RPBE predicts that Ti9C4 (space group P31m) (compare: mixture) has a bandgap computed using the RPBE functional of 0.00 eV.

r²SCAN+rVV10 gives Sc6GaBi (space group P4/mmm) a shear modulus of 40 GPa and a modulus of elasticity of 100 GPa.

r²SCAN+rVV10 predicts that ScS (100)/Ru7B3 (10-10) has a W_sep of 3.05 J m⁻², a shortest distance across the interface of 2.42 Å and a work function of the film minus that of the substrate of -1.99 eV.

DFT-r2SCAN predicts that Ca3MgHf3ZrO12 (space group P41) has a D_calc of 6.41 g/cm3, an energy above the lowest-energy combination of other phases of 39 meV/atom and an E_coh of 6.90 eV per atom.

r²SCAN+rVV10 predicts that IrO2 (101)/RuO2 (101), lattice match 3 has a W_sep of 4.16 J m⁻², a shortest distance across the interface of 1.98 Å and a work function of the film minus that of the substrate of 0.0249 eV.

r²SCAN+rVV10 with HSE06 band edges gives an AuZn (110)/hexagonal BN (0001) Schottky contact, lattice match 2 (remark: this method failed a lab check: a barrier's change between two metals on one substrate) a Schottky barrier Φ_n of 3.16 eV and a Schottky barrier Φ_p of 2.36 eV.

DFT-r2SCAN gives ZrTa3Re4 (space group R3m) a net magnetic moment μ of 0.00 μ_B/atom.

r²SCAN+rVV10 gives tetragonal MoO2 (001)/HfN (100) a W_sep of 2.92 J m⁻², a shortest distance across the interface of 2.08 Å and a work function of the film minus that of the substrate of 2.39 eV.